{"formula": "CsKAgSb", "sg": "P21/m", "case": "Si incorporated on the Sb sublattice (Si_Sb), 1 of 8 replaced", "xc": "SevenNet-l3i5 (machine-learned potential)", "remark": "doubtful: it relaxed to a cell whose proportions differ from the given one's by over 8%", "substitution energy [eV]": 1.99}
{"formula": "CsRbPuO2Br4", "sg": "Cm", "xc": "DFT-PBEsol", "formation energy [eV/atom]": -2.01}
{"formula": "LaAuS2", "sg": "Pc", "case": "As substituting for S (next to 2 Au), 1 in 16", "xc": "DD-r2SCANH", "calculated widest gap near the Fermi level [eV]": 1.995, "calculated gap between filled and empty levels [eV]": 1.995, "net spin moment of the cell [μB]": 1}
{"formula": "Sr2Ni3", "sg": "Immm", "case": "(100) surface, 4.2 Å film", "xc": "BLYP", "surface energy [J/m2]": 0.95}